DFT results

MgZn3S2Te2 (Pm, no. 6), neutral Te monovacancy (next to 1 Mg and 3 Zn), 32-atom cell, chemical potentials of the pure elements / r2SCAN meta-GGA / E_f: 2.74 eV
BaMg4Ge3 (P4/mmm, no. 123), neutral interstitial Ba, 32-atom cell, chemical potentials of the pure elements / PET-MAD-S 1.6 (machine-learned potential) / E_f: 2.04 eV
Mg4Ag3Sn (R-3m, no. 166), neutral Ag-on-Mg antisite defect (next to 7 Ag, 6 Mg and 1 Sn), 32-atom cell, chemical potentials of the pure elements / DFT-LDA (remark: doubtful: it includes the strain energy of another functional's geometry) / E_f: 0.44 eV
AgCu2Al (P4mm, no. 99), neutral Al monovacancy, 32-atom cell, chemical potentials of the pure elements / MS-PBEl (remark: doubtful: it includes the strain energy of another functional's geometry) / E_f: 1.43 eV
CrVO4-type PVO4 (Cmcm, no. 63), neutral vanadium monovacancy, 36-atom cell, chemical potentials of the pure elements / DFT (PBEsol) (remark: not the ground state) / E_f: 3.59 eV
SrAuAs (P63/mmc, no. 194), neutral Sr monovacancy, 24-atom cell, chemical potentials of the pure elements / MS-PBEl (remark: doubtful: it includes the strain energy of another functional's geometry) / E_f: 3.69 eV
Ag2CuSnTe4 (I-42m), neutral H interstitial, 32-atom cell, from the pure elements / DFT (PBEsol) / E_f: 0.46 eV
Hf2Pt2S3Se5, neutral S-on-Pt antisite defect in a sheet, 36-atom cell, chemical potentials of the pure elements / DFT (PBEsol) / E_f: 2.16 eV